1. fluorite-type cobalt disilicide in #225, biaxial ε∥ = +0.8%, (001) plane: GFN1-xTB (tight binding) frequency of the lowest Γ-point optical mode (negative values denote imaginary frequencies) 294.1 cm-1
2. WMoSe4 in #187, biaxial ε∥ = +0.8%, (0001) plane: GFN1-xTB (tight binding) (remark: doubtful: it relaxed to a cell whose proportions differ from the given one's by over 8%) frequency of the lowest Γ-point optical mode (negative values denote imaginary frequencies) 18.87 cm-1
3. TiZr2TaSi4 in #25: PET-OMat-S (machine-learned potential) frequency of the lowest Γ-point optical mode (negative values denote imaginary frequencies) -63.65 cm-1
4. HfZrTaO6 in #156: MACE-MPA-0 (machine-learned potential) frequency of the lowest Γ-point optical mode (negative values denote imaginary frequencies) 71.80 cm-1
5. ScInN2 in #156, under biaxial strain of +1.5% in the (0001) plane, other dimensions fixed: DFT-PBEsol frequency of the lowest Γ-point optical mode (negative values denote imaginary frequencies) 124.7 cm-1, average high-frequency dielectric constant 7.120
6. AgBiF4 in #65: PET-MAD-S 1.6 (machine-learned potential) frequency of the lowest Γ-point optical mode (negative values denote imaginary frequencies) -62.61 cm-1
7. cadmium diiodide (CdI2), 2D form: PET-OMat-S (machine-learned potential) frequency of the lowest Γ-point optical mode (negative values denote imaginary frequencies) 30.42 cm-1
8. HfSnSi2O8 in #6: MACE-MPA-0 (machine-learned potential) frequency of the lowest Γ-point optical mode (negative values denote imaginary frequencies) 109.1 cm-1
9. MoSiC2 in #186: DFT-PBE frequency of the lowest Γ-point optical mode (negative values denote imaginary frequencies) 79.43 cm-1
10. mercury(II) selenide (HgSe) in #154: DFT-PBE frequency of the lowest Γ-point optical mode (negative values denote imaginary frequencies) 25.02 cm-1
11. HfTiZr2O8 in #121, biaxial ε∥ = +0.75%, (001) plane: DFT-r2SCAN frequency of the lowest Γ-point optical mode (negative values denote imaginary frequencies) 100.8 cm-1, average high-frequency dielectric constant 5.169, direction-averaged n(0) 2.273, birefringence (ne − no) -0.154
12. ZrRu3C in Pm-3m, at 4 GPa: DFT-PBEsol frequency of the lowest Γ-point optical mode (negative values denote imaginary frequencies) 167.7 cm-1